Calculated properties

## OH-terminated α-cristobalite SiO2(101) with 4.9 single Si-OH groups per nm², band of the Hf-O stretch of O bonded to Ge and Hf (mixed with the skeletal bend at Ge bonded to four O; one mode per cell) at the reacting site after the step Ge-O-H* + Hf(NMe2)4 → Ge-O-Hf(NMe2)3* + HNMe2 (earlier: GeCl4 binds at O-H and loses Cl as HCl, then H2O replaces the grafted group's Cl with OH, releasing HCl (three times)), 1.6 nm² supercell
r2SCAN+rVV10 results
remark: such values missed their lab check in r2SCAN+rVV10; the product may have lower forms; less sure, as it couples to atoms that were held
harmonic wavenumber: 478 cm-1

## initially unpassivated rhodium (111) surface with bromine adsorbed to an areal density of 8.0 atoms/nm², surface unit cell of 0.75 nm²
r2SCAN+rVV10 results
remark: r2SCAN+rVV10's magnetism here may be an artefact
number of broken back bonds in the cell: 0

## α-Al2O3, La_{Al}–V_{O} complex, charge -1, spin 1/2, about C1 symmetry, nucleus: La with 9 O at 2.21 to 3.03 Å, part of the defect and with the most spin
DD-PBE0 on HSE06 geometries results
remark: hardly checked against measurements for such a metal; the orbital term is left out, and may be large; the isotropic part lacks core polarization
isotropic ¹³⁹La hyperfine coupling a: -26.7 MHz
axial ¹³⁹La hyperfine coupling b (A∥ = a + 2b): 26.9 MHz

## amorphous GaZnO_x (Ga/Zn = 5/1), O atom (bonded to 2 Ga and 1 Zn; 3.73 Å from the defect) at interstitial H (charge +1; as a hydroxyl; nearest metals Ga at 2.4 Å, Zn at 2.6 Å, Ga at 2.6 Å, Zn at 3.1 Å and Ga at 3.1 Å)
r²SCAN results
remark: not checked against measurements; a learned potential made the glass; includes a lasting rearrangement of the glass; without the cell's charged background, about 0.2 eV higher per unit of positive charge; with the core hole its sign may differ
initial-state O 1s binding-energy shift (relative to its element's mean in the defect-free film): 0.48 eV
initial-state O 1s binding-energy shift (relative to the same atom without the defect): 0.16 eV

## RP-type layered perovskite Sr5Ti4O13, (001) film clamped to the lattice of LaNiO3, space group Ccce, the ideal Ruddlesden-Popper cell's axes a ≤ b, single domain at 0 K and fixed strain
r2SCAN+rVV10 with PBEsol's Born charges and ε∞ results
remark: this method missed its lab check
permittivity between fields of ±1 MV/cm (normal to the film): 75.9
polarization induced by 1 MV/cm (normal to the film): 6.64 μC/cm²
energy density stored at 1 MV/cm (normal to the film): 3.26 J/cm³

## gaseous AlH(OtBu), name: (tert-butoxo)hydridoaluminium
G0W0@ωB97X-D3(BJ)//ωB97X-D3(BJ) results
remark: not checked against measurements
binding energy of occupied level 7 (counted from the highest, with levels of like energy grouped): 13.3 eV
binding energy of occupied level 8 (counted from the highest, with levels of like energy grouped): 13.7 eV
binding energy of occupied level 9 (counted from the highest, with levels of like energy grouped): 13.8 eV
binding energy of occupied level 10 (counted from the highest, with levels of like energy grouped): 14.2 eV
binding energy of occupied level 11 (counted from the highest, with levels of like energy grouped): 15.6 eV
binding energy of occupied level 12 (counted from the highest, with levels of like energy grouped): 16.2 eV

## Cl/Ge(001)-(2×1), Cl-covered everywhere but the reaction site, reaction GeH2(g) → GeH2* (addition to dangling bonds; the Ge atom bridges the two sites) at the two atoms of one dimer (bare Ge and bare Ge), surface cell area 2.56 nm²
r2SCAN+rVV10 results
length of the new Ge-Ge bond in the product (shorter of two): 2.43 Å
length of the new Ge-Ge bond in the product (longer of two): 2.43 Å

## transition state of the gas-phase ligand metathesis of SiH(CH2CH3)(CH3)2 with Zn(C2H5)2 yielding SiH(CH2CH3)2(CH3) and Zn(C2H5)(CH3), S = 0 pathway
ωB97X-D3(BJ) results
Si-C distance (breaking bond): 2.16 Å
Si-C Mayer bond order (breaking bond): 0.63
Zn-C distance (breaking bond): 2.12 Å
Zn-C Mayer bond order (breaking bond): 0.53
Si-C distance (forming bond): 2.20 Å
Si-C Mayer bond order (forming bond): 0.56

## amorphous InZnO_x (In/Zn = 1/2), Zn atom (bonded to 4 O; 2.94 Å from the defect) at an O vacancy holding two H (charge +2; as one H on metal and a hydroxyl; the missing O was bonded to 2 In and 2 Zn; nearest metals Zn at 1.9 Å, In at 2.4 Å, Zn at 2.7 Å, In at 2.7 Å and Zn at 3.1 Å)
r²SCAN results
remark: not checked against measurements; a learned potential made the glass; without the cell's charged background, about 0.2 eV higher per unit of positive charge; with the core hole its sign may differ
initial-state Zn 1s binding-energy shift (relative to its element's mean in the defect-free film): -0.04 eV
initial-state Zn 1s binding-energy shift (relative to the same atom without the defect): -0.05 eV

## amorphous InGaO_x (In/Ga = 1/5), O atom (bonded to 2 In and 2 Ga; 3.94 Å from the defect) at an O vacancy (charge +2; the missing O was bonded to 3 Ga; nearest metals Ga at 2.1 Å, Ga at 2.3 Å, Ga at 2.7 Å, Ga at 2.7 Å and Ga at 3.8 Å)
LAK on r2SCAN geometries results
remark: such values missed their lab check; a learned potential made the glass
quadrupole coupling C_Q of ¹⁷O: 2.60 MHz

## β-Ga2O3, H_{i}–O_{i} complex, net magnetization 0 μB (q = +1), 1 μB (q = 0)
DD-r2SCAN results
remark: a lower electronic state was found; one charge is never the lowest (negative U); one vibration describes it poorly; from an extrapolated curve; such values missed their lab check
Huang Rhys factor (charge 0, from the geometry of charge +1): 130

## CH3CH2I* → C2H5* + I* reaction on toluene-precovered (1.1 toluene/nm²) Mo(110), 1.75 nm² surface supercell
optB88-vdW//rev-vdW-DF2 results
remark: the same calculation in rev-vdW-DF2 missed its lab check on clean surfaces' barriers; further bonds break past the saddle
activation barrier from the adsorbed reactant: 0.12 eV
reverse activation barrier from the separately adsorbed products: 2.13 eV

## reaction SiH2Cl2* → SiH2Cl* + Cl* on Si-terminated MnP-type RhSi(011) (axes b < a < c) precovered with 4.4 PF3 per nm², 1.58 nm² surface supercell
RPBE//rev-vdW-DF2 results
remark: the reactant is unbound in this method, so this means little
activation barrier from the adsorbed reactant: 2.56 eV

## ZrSi2 (space group Cmcm), migration of the B interstitial, B on the Si site with that atom kicked out in the ground state, at the highest saddle point for 3D diffusion, where B has 3 Si and 3 Zr neighbors
r²SCAN results
vibrational energy ħω of B in the fixed host (lowest of three modes): 49 meV
vibrational energy ħω of B in the fixed host (middle of three modes): 67 meV
vibrational energy ħω of B in the fixed host (highest of three modes): 93 meV

## the gas-phase oxidative addition WCp2 + HF → WHCp2F
PBE0-D3(BJ) on a saddle from the learned potential OrbMol-v2 results
remark: not checked against measurements; DFT didn't confirm this saddle; strong spin-orbit coupling is left out
transition-state electronic energy relative to the separated reactants (singlet path): 36.1 kJ/mol

## reaction Ni(Me-amd)2* → Ni(Me-amd)* + Me-amd* on Al/Ni-terminated NiAl(110) precovered with 5.5 C2H5 per nm², 1.64 nm² cell, Me-amd: N,N'-dimethylacetamidinate
RPBE//rev-vdW-DF2 results
remark: the layer rearranges into a lower form than its reference; the barrier may be far too high, as the path may not begin at the reactant's lowest pose; counts from the reactant's rearranged layer; the top may be too high, as its layer is in a higher form than the reactant's; the search may have missed a lower arrangement of the layer; the barrier may be far too high, as the top wasn't joined to the reactant; getting through the layer probably has a higher barrier; no saddle, as the path falls straight to the products; the reactant is unbound in this method, so this means little
energy of the proposed path's top above the adsorbed reactant: 4.19 eV

## the gas-phase oxidative addition Ru(tmm)(CO)2 + SiH4 → RuH(SiH3)(tmm)(CO)2, tmm: trimethylenemethane
r2SCAN-D4//ωB97X-D3(BJ) results
remark: the same calculation in ωB97M-V missed its lab check on transition metals' reaction enthalpies; a species has a lower, rearranged form; the bond is only partly broken in the product
reaction enthalpy at 298 K: -110.8 kJ/mol

## homogeneous gas-phase silylation step MoI4 + SiHCl3 → Mo(SiCl3)I3 + HI
PW6B95-D3(BJ)//ωB97X-D3(BJ) results
remark: not checked against measurements
reaction enthalpy at 298 K: 86.2 kJ/mol

## tetragonal P42/nmc phase of HfO2 with selenium on 3.12% of the anion sites, Hf32O62Se2 supercell, cell shape and volume relaxed to zero stress
r2SCAN+rVV10 results
remark: the tetragonal cell is distorted, and is tetragonal only on average
mean Bader charge of Hf: 2.71 e
mean Bader charge of O: -1.36 e
mean Bader charge of Se: -1.06 e

## amorphous InGaZnO4 surface with 6.9 OH groups per nm², band of the O-H stretch of OH bonded to two Zn (one mode per cell) at the reacting site before the step O-H* + O-ZnEt* → (O)2Zn* + C2H6 (earlier: ZnEt2 binds at O-H and loses Et as C2H6), 1.2 nm² supercell
GGA-PBEsol results
remark: one small patch, and a learned potential made the glass
mean length of the stretching bonds: 0.976 Å

## TiSi2 (space group Fddd), platinum atoms randomly occupying titanium lattice sites, concentration 9% on the titanium sublattice, 2.9 per 100 sites overall, frozen ions, orientationally averaged
PBEsol + Kubo-Greenwood results
residual resistivity: 125 μΩ cm
residual resistivity per defect concentration: 44 μΩ cm per % of sites

## the aqueous cleavage of the Si-Si bond of SiF2-Si on an edge of a ten-atom cage cut from silicon and capped with H, as on a (100) face (a cluster model of silicon) by HF with H3O⁺, 3 further explicit waters, etchant at 1 mol/L, its parts already together, associative path
LC-ωPBE-D3(BJ)/SMD//B3LYP-D4 results
remark: this method missed its lab check; no saddle was found, so a constrained structure stands in for it
Gibbs energy of the second transition state relative to the separated reactants (Si-Si breaks, 25 °C): 119.6 kJ/mol

## two-HF aqueous cleavage of the Si-O bond in the SiO_xN_y model cluster Si(NH2)(OH)2-OSiH3, associative reaction path, 1 M etchant as a preformed complex, 3 added explicit waters
LC-ωPBE-D3(BJ)/SMD//B3LYP-D4 results
remark: this method missed its lab check
Gibbs energy of the third intermediate relative to the separated reactants (adduct, 25 °C): -19.9 kJ/mol
Gibbs energy of the fourth transition state relative to the separated reactants (Si-O breaks, 25 °C): -8.5 kJ/mol
Gibbs energy of the product complex relative to the separated reactants (25 °C): -49.7 kJ/mol

## Se vacancy with added 2 H near the interface of amorphous Al2O3 on monolayer WSe2, 1L-WSe2 side of interface 1, defect-interface separation 1.6 Å
HSE06+D3(BJ) results
remark: one site in one model; includes a wider rearrangement of the stack; not checked against measurements
binding energy (positive if bound) relative to 2 separate atoms of interstitial H 0.4 Å into the amorphous Al2O3 (Fermi level at the VBM of monolayer WSe2): -0.43 eV
binding energy (positive if bound) relative to 2 separate atoms of interstitial H 0.4 Å into the amorphous Al2O3 (Fermi level at mid-gap of monolayer WSe2): 0.07 eV
binding energy (positive if bound) relative to 2 separate atoms of interstitial H 0.4 Å into the amorphous Al2O3 (Fermi level at the CBM of monolayer WSe2): 1.08 eV